gas-phase dissociative electron attachment e⁻ + Nb(NtBu)F → Nb(NtBu) + F⁻ / ωB97M-V//ωB97X-D3(BJ) (remark: not checked against measurements) / thermodynamic threshold energy at 0 K: 2.72 eV
bare Ru(0001) surface, reaction HfCp(NMe2)3 → Hf(C5H5)(NMe2)2* + NMe2* (HfCp(NMe2)3 = (cyclopentadienyl)tris(dimethylamido)hafnium) at a full inhibitor layer of CF3COOH (bound by CF3COOH → C2O2F3* + ½ H2; 6.3 per nm²), 1.57 nm² surface unit cell, gas-phase pressure of 10 Pa / transition-state theory on rev-vdW-DF2//r²SCAN+rVV10 (remark: not checked against measurements; a surface atom is drawn up, over an unknown barrier; from a constrained structure, not a true saddle; its electronic state is in doubt; the adsorbed precursor is ionized, so this holds only at about one per cell; the top may be a constrained point on the way into the layer; with estimated vibrations) / log10 k<sub>fwd</sub> (k<sub>fwd</sub> in s⁻¹, adsorbed reactant) at 250 °C: -54.7